Simulation summary

When orthorhombic Ca$_3$MgAu$_2$ (Immm, no. 71) is calculated with r2SCAN meta-GGA, the mean Ca Bader volume is 15.8 Å^3, the mean Mg Bader volume is 19.3 Å^3 and the mean Au Bader volume is 45.9 Å^3. When tetragonal Ca$_2$AgGa$_3$Al$_4$ (P$\bar{4}$m2, no. 115) is calculated with r2SCAN meta-GGA, the unscreened intraband plasma energy is 4.23 eV, the minimum unscreened plasma energy over polarizations is 1.76 eV, the lowest bulk plasmon energy is 13.34 eV, the solar absorptance of an opaque sample is 41 %, the visible light transmittance of a 10 nm film is 15 % and the spectral width of the hyperbolic regime is 0.27 eV. We ran r2SCAN+rVV10 on monoclinic C$_{12}$H$_{18}$Br$_4$ (Cc, no. 9) and found that its NN C–H separation is 1.09 Å and its NN C–Br separation is 1.98 Å. We ran r2SCAN+rVV10 on monoclinic Rb$_2$Pa$_2$PuSe$_6$ (C2/m, no. 12) and found that its V$_{zz}$(Rb) is -4.02 ×10²¹ V/m², its rubidium electric field gradient (EFG) asymmetry parameter is 0.12, its magnitude of the Rb quadrupole coupling constant is 13.0 MHz and its highest ν$_{NQR}$(Rb) is 6.51 MHz. When magnesite (magnesium carbonate) (R$\bar{3}$c, no. 167) is calculated with r2SCAN meta-GGA, the V$_{zz}$(O) is 12.5 ×10²¹ V/m², the oxygen electric field gradient (EFG) asymmetry parameter is 0.92, the magnitude of the O quadrupole coupling constant is 7.74 MHz and the highest ν$_{NQR}$(O) is 2.08 MHz. When triclinic C$_{22}$H$_{30}$MnN$_{12}$O$_8$ (P$\bar{1}$, no. 2) is calculated with r2SCAN+rVV10, the electron DOS effective mass is 11 m0, the effective density of states in the conduction band at 300 K is 8.6e+20 per cm³, the energy distance to the next-lowest conduction band with the same spin orientation is 0.00 eV, the ΔE from CBM to opposite-spin CBM is 0.01 eV, the m$_h$* (DOS) is 11 m0 and the effective valence band density of states (300 K) is 8.6e+20 per cm³. When CsZn2CrBr8 (R-3) is calculated with r2SCAN+U+rVV10, the number of 4p electrons per bromine atom in filled states is 5.5 and the normalized first moment of the occupied Br 4p projected density of states about the VBM is -1.92 eV. When tetragonal Cs$_3$WF$_7$ (P4/mbm, no. 127) is calculated with r2SCAN+U, the mean atomic volume is 21.1 Å^3/atom. We ran r2SCAN+U on NiSe3O9 (Cc) and found that its net magnetization is 0.00 μB per atom. We ran r2SCAN+U on triclinic V$_{12}$O$_{29}$ (P$\bar{1}$, no. 2) and found that its single-crystal elastic constant C45 is -0.1 GPa, its single-crystal elastic constant C46 is -0.1 GPa and its single-crystal elastic constant C56 is 0.7 GPa. When monoclinic Gd$_4$Ni$_2$Zn$_3$ (P2/m, no. 10) is calculated with r2SCAN meta-GGA, the net magnetization is 0.00 μB per atom. We ran r2SCAN+rVV10 on rhombohedral thallic iodate (R$\bar{3}$, no. 148) and found that its m* of holes parallel to the (001) plane is 6.4 m0 and its hole effective mass along c is 3.8 m0. We ran r2SCAN meta-GGA on monoclinic Pd$_6$CuGa$_5$ (P2/m, no. 10) and found that its ratio of absorption cross-section to particle volume for a small sphere suspended in water at wavelengths of 400 to 700 nm is 32 μm²/μm³ and its ratio of absorption cross-section to particle volume for a small sphere suspended in water at wavelengths of 700 to 1350 nm is 3.1 μm²/μm³. When tetragonal Hf$_4$TaRu$_5$ (P4/mmm, no. 123) is calculated with r2SCAN meta-GGA, the R(450 nm) is 49 %, the R(550 nm) is 49 %, the R(633 nm) is 51 % and the R(650 nm) is 50 %. When monoclinic C$_{16}$H$_{10}$AgClN$_2$O$_4$ (Pc, no. 7) is calculated with r2SCAN+rVV10, the elastic shear modulus is 5.9 GPa, the Young's modulus E is 15.7 GPa, the Poisson ratio is 0.34, the mass density is 2.11 g/cm^3, the inverse volume compressibility is 15.7 GPa and the universal anisotropy index A^U is 1.7. We ran r2SCAN meta-GGA on tetragonal HfCuSi (I4/mmm, no. 139) and found that its magnitude of the Cu quadrupole coupling constant is 8.57 MHz, its highest ν$_{NQR}$(Cu) is 4.59 MHz, its V$_{zz}$(Si) is 1.76 ×10²¹ V/m² and its silicon electric field gradient (EFG) asymmetry parameter is 0.00.